AlCu2O7Sr2Y (Ima2, orthorhombic)
functional: r2SCAN+U
average Sr Bader charge: 1.61 e
average Y Bader charge: 2.24 e
average Cu Bader charge: 1.10 e
average Al Bader charge: 2.54 e
average O Bader charge: -1.46 e

RbSbSn (R3m, rhombohedral)
functional: r2SCAN+rVV10
average Rb Bader charge: 0.73 e
average Sn Bader charge: -0.04 e
average Sb Bader charge: -0.69 e

CuGe3La2Zn4 (P-4m2, tetragonal)
functional: r2SCAN meta-GGA
average La Bader charge: 1.49 e
average Cu Bader charge: -0.43 e
average Zn Bader charge: 0.00 e
average Ge Bader charge: -0.86 e

PtAg (Pmmn)
functional: r2SCAN meta-GGA
average Pt Bader charge: -0.22 e
average Ag Bader charge: 0.22 e

Au4BaMg2Y (R-3m, rhombohedral)
functional: r2SCAN meta-GGA
average Ba Bader charge: 1.27 e
average Y Bader charge: 1.78 e
average Mg Bader charge: 1.53 e
average Au Bader charge: -1.52 e

Sb2SnTe4 (R-3m, rhombohedral)
functional: r2SCAN+rVV10
average Sn Bader charge: 0.69 e
average Sb Bader charge: 0.60 e
average Te Bader charge: -0.47 e

AlCrW (P3m1, trigonal)
functional: r2SCAN meta-GGA
average W Bader charge: -1.36 e
average Cr Bader charge: 0.13 e
average Al Bader charge: 1.23 e

AgPd2W (P4/mmm, tetragonal)
functional: r2SCAN meta-GGA
average W Bader charge: 0.79 e
average Pd Bader charge: -0.41 e
average Ag Bader charge: 0.03 e

ordered Hg0.5Cd0.5Se (R3m, rhombohedral)
functional: r2SCAN+rVV10
average Hg Bader charge: 0.43 e
average Cd Bader charge: 0.81 e
average Se Bader charge: -0.62 e

Gd2B5 (P21/c)
functional: r2SCAN meta-GGA
average Gd Bader charge: 1.47 e
average B Bader charge: -0.59 e

Br2IRbZn (P2_1/m, monoclinic)
functional: r2SCAN+rVV10
average Rb Bader charge: 0.86 e
average Zn Bader charge: 0.95 e
average I Bader charge: -0.57 e
average Br Bader charge: -0.62 e

hydrazine bisborane (Pc, monoclinic)
functional: r2SCAN+rVV10
average N Bader charge: -1.45 e
average H Bader charge: -0.11 e
average B Bader charge: 2.00 e

Y3Mg3Ni2 (C2/m)
functional: r2SCAN meta-GGA
average Y Bader charge: 1.27 e
average Mg Bader charge: 0.13 e
average Ni Bader charge: -2.09 e

Al2CoY (Cmmm, orthorhombic)
functional: r2SCAN meta-GGA
average Y Bader charge: 1.64 e
average Co Bader charge: -2.58 e
average Al Bader charge: 0.47 e

NaZn(CO3)(OH) (Pc, monoclinic)
functional: r2SCAN meta-GGA
average Na Bader charge: 0.90 e
average Zn Bader charge: 1.36 e
average H Bader charge: 0.62 e
average C Bader charge: 2.36 e
average O Bader charge: -1.31 e

Ag4AlMg5 (P4/mmm, tetragonal)
functional: r2SCAN meta-GGA
average Mg Bader charge: 1.55 e
average Ag Bader charge: -1.58 e
average Al Bader charge: -1.42 e

Au2N2Sr5 (C2/m, monoclinic)
functional: r2SCAN+rVV10
average Sr Bader charge: 1.28 e
average Au Bader charge: -1.25 e
average N Bader charge: -1.95 e

AsHf2Zr (Cmcm, orthorhombic)
functional: r2SCAN meta-GGA
average Hf Bader charge: 0.47 e
average Zr Bader charge: 0.95 e
average As Bader charge: -1.88 e

NaLi2CuS2 (Ibam)
functional: r2SCAN meta-GGA
average Na Bader charge: 0.83 e
average Li Bader charge: 0.89 e
average Cu Bader charge: 0.30 e
average S Bader charge: -1.45 e

Sc3RuC3 (Cmcm)
functional: r2SCAN meta-GGA
average Sc Bader charge: 1.69 e
average Ru Bader charge: -0.08 e
average C Bader charge: -1.66 e

Ba2ScTaSe6 (Fm-3m)
functional: r2SCAN+rVV10
average Ba Bader charge: 1.54 e
average Sc Bader charge: 1.77 e
average Ta Bader charge: 2.04 e
average Se Bader charge: -1.15 e

O8P2SnSr (C2/c, monoclinic)
functional: r2SCAN meta-GGA
average Sr Bader charge: 1.73 e
average Sn Bader charge: 2.74 e
average P Bader charge: 3.89 e
average O Bader charge: -1.53 e

MgGeI4 (C2/m)
functional: r2SCAN+rVV10
average Mg Bader charge: 1.68 e
average Ge Bader charge: 0.75 e
average I Bader charge: -0.61 e

AsCuO4Pb (P-1, triclinic)
functional: r2SCAN meta-GGA
average Pb Bader charge: 1.47 e
average Cu Bader charge: 0.63 e
average As Bader charge: 2.80 e
average O Bader charge: -1.22 e